* Bi12SnO20 (space group I23), sulfur-for-oxygen substitution (S_O) (3-fold site), on 1 of 20 sublattice sites: LDA (remark: doubtful: it includes the strain energy of another functional's geometry) ΔE_sub 2.12 eV
* ordered InSe0.5S0.5 (space group P3m1), arsenic-for-selenium substitution (As_Se) (site 2 of 3), on 1 of 9 sublattice sites: rVV10 (remark: doubtful) ΔE_sub 1.61 eV